First-principles data

AuCr2GaO4 [#12], -1% biaxial strain in the (001) plane, indexed on the ordered cell | DFT-HSE06 (remark: not the ground state) | highest spin magnetic moment among all atomic sites: 2.415 μ_B
palladium thiophosphate (Pd3P2S8) [#164], two-dimensional (2D) nanosheet, number of layers: 1 | PBE+D3(BJ) | electron affinity χ: 4.57 eV